{"compound": "baddeleyite-type HfO2", "system": "nitrogen substituting for oxygen next to hydrogen in an interstitial position, on the O site with 3 Hf neighbours at a mean 2.08 Å, net spin 1 μB at charge +1 and 0 μB at charge 0", "method": "hybrid DFT (HSE06)", "remark": "one charge is never the lowest (negative U); such values missed their lab check", "Franck–Condon relaxation energy in charge state +1 after a vertical transition from charge state 0 [eV]": 1.14, "S (q = +1, from the q = 0 geometry)": 32, "effective phonon frequency ħΩ for charge state +1 in the +1/0 configuration coordinate diagram [meV]": 30, "Franck–Condon relaxation energy in charge state 0 after a vertical transition from charge state +1 [eV]": 1.38, "S (q = 0, from the q = +1 geometry)": 34, "effective phonon frequency ħΩ for charge state 0 in the +1/0 configuration coordinate diagram [meV]": 36}